Calculations on a (100) slab of CrAsTe in Pca2₁ (6.3 Å thick) with SCAN+rVV10 yield an electron affinity (EA) of 4.76 eV.
With r2SCAN+D3(BJ), we obtain for a 2D sheet of TiSn₂S₆ in R3̄ (2 monolayers) (remark: doubtful: the cells may differ in a second way, such as a distortion that only some of them made, so their differences needn't come from the stated change) an electron affinity (EA) of 6.24 eV.
With r2SCAN, we obtain for a (112̄0) slab of Na₂CdSTe in P3m1 (4.6 Å thick) an electron affinity (EA) of 2.16 eV.
Calculations on a (010) slab of ordered Sn₀.₂₅Ge₀.₇₅ in Imm2 (hydrogen-terminated film, 6.8 Å thick) with r2SCAN+D3(BJ) yield an electron affinity (EA) of 4.17 eV.
Calculations on a (010) slab of ordered In₀.₅Al₀.₅Se in P1̄ (15.1 Å thick) with r2SCAN yield an electron affinity (EA) of 3.88 eV.
Calculations on a (110) slab of Bi₃SbS₆ in Cmc2₁ (8.5 Å thick) with r2SCAN+D3(BJ) yield an electron affinity (EA) of 3.66 eV.
Calculations on a (100) slab of FrAgS in Cmcm (10.7 Å thick) with HSE12 yield an electron affinity (EA) of 1.93 eV.
Calculations on the (11-20) surface of CdZn3Se2Te2 in R3m (4.2 Å film) with HSE06 yield an electron affinity (EA) of 3.05 eV.
Calculations on a (101) slab of MnFe₂F₈ in I4̄2m (8.7 Å thick) with HISS (remark: not the ground state; doubtful: this k-mesh is coarse for a metal) yield an electron affinity (EA) of 6.53 eV.
With LDA, we obtain for P substituting for Sb (6-fold site) in a sheet of Bi2Sb2S3Se3 (1 in 12) (remark: doubtful) an electron affinity (EA) of 4.69 eV.
With rVV10, we obtain for a 2D sheet of chromium sulfide chloride in P3m1 (1L) (remark: doubtful) an electron affinity (EA) of 4.98 eV.
Calculations on the (010) surface of Bi2InO4F in C2/m (3.4 Å film) with PBEsol yield an electron affinity (EA) of 3.23 eV.
With r2SCAN-L, we obtain for a (110) slab of magnesium metagermanate (roughly 8 Å in thickness, outermost O sites occupied by Se) an electron affinity (EA) of 4.92 eV.
With rVV10, we obtain for a 2D sheet of SbTeBr in P3m1 (1L) (remark: doubtful) an electron affinity (EA) of 5.15 eV.
With HSE06, we obtain for a (010) slab of imiterite (Ag₂HgS₂) in P2₁/c (7.9 Å thick) an electron affinity (EA) of 4.20 eV.
Calculations on the (11-20) surface of InAlPSb in P3m1 (8.5 Å film) with PBEsol yield an electron affinity (EA) of 3.93 eV.
Calculations on a (100) slab of ordered Mg₀.₂Zn₀.₈S₀.₈Se₀.₂ in Imm2 (3.9 Å thick) with HSEsol yield an electron affinity (EA) of 2.97 eV.
With r2SCAN+D3(BJ), we obtain for a 2D sheet of MoSSe in Pmma (2 monolayers) an electron affinity (EA) of 4.22 eV.
With r2SCAN+rVV10, we obtain for a (100) slab of CaHOF in Pmn2₁ (10.6 Å thick) an electron affinity (EA) of 1.18 eV.
With WC, we obtain for the (001) surface of MnTiF6 in Fm-3m (15.8 Å film) an electron affinity (EA) of 5.10 eV.
Calculations on the (100) surface of CdZn3S4 in Pmn21 (9.6 Å film) with r2SCAN yield an electron affinity (EA) of 3.59 eV.
With HSE06, we obtain for the (11-20) surface of NaAcTe2 in R-3m (4.7 Å film) an electron affinity (EA) of 2.34 eV.
With PBEsol, we obtain for a (112̄0) slab of ordered Sr₀.₅Ca₀.₅AgAs in P3̄m1 (4.5 Å thick) an electron affinity (EA) of 3.34 eV.
Calculations on the (11-20) surface of Zn5S2SeTe2 in R3m (8.1 Å film) with HISS+SOC yield an electron affinity (EA) of 3.11 eV.